Compound; Symmetry; System; Method; Result
At4 Ca4 Cl1 F3; I-42m; -; r2SCAN+D3(BJ); maximum zone-centre vibrational frequency of the computational cell 318.1 cm⁻¹
Ca1 Mo2 O8 Zn1; I-4; -; r²SCAN; maximum zone-centre vibrational frequency of the computational cell 880.4 cm⁻¹
CuAgCdGeS2Te2; P1; -; HSE; "maximum zone-centre vibrational frequency of the computational cell 354.9 cm⁻¹; enthalpy of mixing ΔH_mix from the C2 end members Cu2CdGeS2Te2 and Ag2CdGeS2Te2 1.877 meV per atom"
Ba2 S1 Se1; P4/mmm; -; GGA-PBEsol; maximum zone-centre vibrational frequency of the computational cell 174.6 cm⁻¹
Cl2 Cs2 F2 K1 Rb1; P2/m; -; r2SCAN+D3(BJ); maximum zone-centre vibrational frequency of the computational cell 214.0 cm⁻¹
Ba8 Ge1 O16 Si3; Pm; -; GGA-PBEsol; "maximum zone-centre vibrational frequency of the computational cell 902.6 cm⁻¹; enthalpy of mixing ΔH_mix from the Pnma end members Ba2SiO4 and Ba2GeO4 1.975 meV per atom"
Ca2 S1 Se2 Sr1; Immm; -; GGA-PBEsol; "maximum zone-centre vibrational frequency of the computational cell 233.3 cm⁻¹; enthalpy of mixing ΔH_mix from the Immm end members Sr3SSe2 and Ca3SSe2 12.80 meV per atom"
I4 Nb1 O2 Ta1; Cm; -; rVV10; maximum zone-centre vibrational frequency of the computational cell 405.4 cm⁻¹
Bi5 Ga2 O2 Sc1; I4/mmm; -; MACE-MPA-0 (machine-learned potential); maximum zone-centre vibrational frequency of the computational cell 502.9 cm⁻¹
Ag2 Se3 Sr2; C2/m; -; GGA-PBEsol; maximum zone-centre vibrational frequency of the computational cell 184.0 cm⁻¹
Zn2SeS; P-4m2; -; GGA-PBEsol; "maximum zone-centre vibrational frequency of the computational cell 301.6 cm⁻¹; enthalpy of mixing ΔH_mix from the F-43m end members ZnS and ZnSe 9.871 meV per atom"
Co1 S1; F-43m; -; PET-OMat-S (machine-learned potential); maximum zone-centre vibrational frequency of the computational cell 391.1 cm⁻¹
Ag1 Al1 Au1 Ga1 Se4; I-4; -; PET-OMAD-S (machine-learned potential); maximum zone-centre vibrational frequency of the computational cell 334.7 cm⁻¹
As2 Ga1 In3 P2; Pmm2; -; GGA-PBEsol; "maximum zone-centre vibrational frequency of the computational cell 329.5 cm⁻¹; enthalpy of mixing ΔH_mix from the Pmm2 end members In3GaP4 and In3GaAs4 5.107 meV per atom"
Lu3Bi2SbO6; C2/m; -; SevenNet-0 (machine-learned potential); "maximum zone-centre vibrational frequency of the computational cell 531.3 cm⁻¹; enthalpy of mixing ΔH_mix from the R-3m end members LuBiO2 and LuSbO2 -1.032 meV per atom"
BaSb2Bi; C2/m; -; r²SCAN; maximum zone-centre vibrational frequency of the computational cell 161.9 cm⁻¹
Ge1 O4 Sn1; P2_1/c; -; HSE; "maximum zone-centre vibrational frequency of the computational cell 737.9 cm⁻¹; enthalpy of mixing ΔH_mix from the Pa-3 end members SnO2 and GeO2 -1.357 meV per atom"
Ag1 In1 Mn1 Te3; P1; +3% (100) biaxial strain; r²SCAN; "maximum zone-centre vibrational frequency of the computational cell 187.3 cm⁻¹; highest spin magnetic moment among all atomic sites 4.494 μ_B; elastic strain energy 8.957 meV per atom; mean in-plane normal stress in the tension-positive convention 1.436 GPa"
Ga2 Hf3 In1 Ir3 Mg3; Imm2; -; HSE; "maximum zone-centre vibrational frequency of the computational cell 331.9 cm⁻¹; enthalpy of mixing ΔH_mix from the F-43m end members MgHfIrIn and MgHfIrGa 4.101 meV per atom"
B1 N2 Na1 Zn1; I-4m2; -; r²SCAN; maximum zone-centre vibrational frequency of the computational cell 1735 cm⁻¹
C1 Cs1 N1; Pmmn; -; MACE-MPA-0 (machine-learned potential); maximum zone-centre vibrational frequency of the computational cell 2119 cm⁻¹
BeAg2SnTe2Se2; C2; -; HSE; "maximum zone-centre vibrational frequency of the computational cell 470.3 cm⁻¹; enthalpy of mixing ΔH_mix from the I-4 end members BeAg2SnSe4 and BeAg2SnTe4 12.44 meV per atom"
Ge2 Pd1 Pt1 Ti2; P-4m2; -; r²SCAN; "maximum zone-centre vibrational frequency of the computational cell 287.3 cm⁻¹; enthalpy of mixing ΔH_mix from the F-43m end members TiPtGe and TiPdGe 1.412 meV per atom"
Be2Hg4TeSe5; Cm; -; GGA-PBEsol; "maximum zone-centre vibrational frequency of the computational cell 491.0 cm⁻¹; enthalpy of mixing ΔH_mix from the Cmc21 end members BeHg2Te3 and BeHg2Se3 10.68 meV per atom"